compound & symmetry & system & method & density of states within about 0.2 eV of the Fermi level [states/eV per atom] \\
\hline
BaPdSn & P213 & (110) surface, 10.0 Å film & DFT-HSE06 & 0.338 \\